First-principles data

| Formula | Symmetry | System | Functional | Result |
|---|---|---|---|---|
| Hf2 N4 Ru1 Ti1 | Pmmm | - | SCAN | electronic DOS in a window of about ±0.2 eV centered on the Fermi energy 0.462 states/eV per atom |
| ordered Ta0.5Nb0.5N | P-3m1 | +2.4% biaxial strain in the (0001) plane | DFT (PBEsol) | electronic DOS in a window of about ±0.2 eV centered on the Fermi energy 0.246 states/eV per atom |
| Ru1 S4 Ti1 | Cmmm | at 7.5 GPa | DFT (PBE) | electronic DOS in a window of about ±0.2 eV centered on the Fermi energy 0.606 states/eV per atom |
| Cr1 Mn1 Sb2 | Pnnm | on the lattice of CrMnAs2 | DFT-LDA | electronic DOS in a window of about ±0.2 eV centered on the Fermi energy 0.942 states/eV per atom; degree of spin polarisation around EF -28.40 %; highest spin moment of any atom 1.746 Bohr magnetons |
| Hf1 Se4 Sn1 | - | atomically thin sheet, +1% uniaxial strain along a shortest lattice vector | DFT (PBE) | electronic DOS in a window of about ±0.2 eV centered on the Fermi energy 0.203 states/eV per atom; 2D uniaxial stress σ (positive in tension) 0.480 N/m |
| ordered ZrS1.5Se0.5 | - | atomically thin sheet, on the lattice of Mo2S3Se | DFT (r2SCAN) | electronic DOS in a window of about ±0.2 eV centered on the Fermi energy 0.312 states/eV per atom |
| C2 V1 W1 | Pmm2 | - | rev-vdW-DF2 | electronic DOS in a window of about ±0.2 eV centered on the Fermi energy 0.750 states/eV per atom; mean carrier speed at the Fermi energy 2.958 10⁵ m/s |
| C1 Cd2 Na4 S2 | P4/mmm | - | DFT (r2SCAN) | electronic DOS in a window of about ±0.2 eV centered on the Fermi energy 0.397 states/eV per atom |
| Al1 B1 Ti3 | Pm-3m | -3.6% uniaxial strain along [110], other dimensions held | MS2 | electronic DOS in a window of about ±0.2 eV centered on the Fermi energy 0.551 states/eV per atom |
| Bi1 Sb1 Te4 | P-6m2 | - | DFT-LDA | electronic DOS in a window of about ±0.2 eV centered on the Fermi energy 0.718 states/eV per atom |
| In2NSb | Cm | - | DFT-LDA | electronic DOS in a window of about ±0.2 eV centered on the Fermi energy 0.196 states/eV per atom |
| Mo1 Re1 S4 | - | atomically thin sheet, -0.8% biaxial strain in its plane | DFT (PBE) | electronic DOS in a window of about ±0.2 eV centered on the Fermi energy 0.527 states/eV per atom; energy relative to the unstrained structure 1.242 meV atom⁻¹; mean normal membrane stress (tension positive) -0.842 N/m |